Simulation summary

[r2SCAN] zinc-blende BP in F-43m, O on P's site, neutral, 1 unpaired electron: on-site force constant of O along the softest direction = 8.9 eV/Å², on-site force constant of O along the intermediate principal axis = 14.2 eV/Å², on-site IFC of O (stiffest axis) = 14.2 eV/Å²
[PBEsol] GaP, oxygen-on-phosphorus substitution (OP), charge -1 (remark: from a small supercell, whose images affect the defect strongly): O self-force constant (same in all directions) = 3.7 eV/Å²
[HSE06] 3C-SiC in F-43m, O on C's site, charge +2: O self-force constant (same in all directions) = 9.0 eV/Å²
[HSE06] wurtzite BeO in P63mc: O self-force constant (same in all directions) = 21.4 eV/Å²
[r2SCAN] InP, oxygen interstitial defect (O_i), neutral (remark: rough, as an atom is too loosely held to be harmonic): on-site force constant of O along the softest direction = 0.8 eV/Å², on-site force constant of O along the intermediate principal axis = 4.0 eV/Å², on-site IFC of O (stiffest axis) = 42.3 eV/Å²
[r2SCAN] Ge, oxygen at a substitutional site (OGe), charge -1, 1 unpaired electron, O relaxed off the site, like an interstitial beside a vacancy (remark: rough, as an atom is too loosely held to be harmonic): on-site force constant of O along the softest direction = 0.5 eV/Å², on-site force constant of O along the intermediate principal axis = 3.8 eV/Å², on-site IFC of O (stiffest axis) = 26.1 eV/Å²
[HSE06] Si, oxygen at a substitutional site (OSi), charge -1, 1 unpaired electron, O relaxed off the site, like an interstitial beside a vacancy (remark: from a small supercell, whose images affect the defect strongly): on-site force constant of O along the softest direction = 2.3 eV/Å², on-site force constant of O along the intermediate principal axis = 5.1 eV/Å², on-site IFC of O (stiffest axis) = 38.9 eV/Å²